| formula | symmetry | functional | result |
|---|---|---|---|
| aluminum diboride | P6/mmm | PET-OMAD-S (machine-learned potential) | elastic tensor component C<sub>44</sub> 26.81 GPa; ω<sub>max</sub>(Γ) of the simulation cell 952.5 cm^-1; VRH Poisson's ratio 0.262 |
| CdHgS<sub>2</sub> | P3m1 | HSE06@PBE | calculated direct gap E<sub>g</sub>,dir 1.143 eV |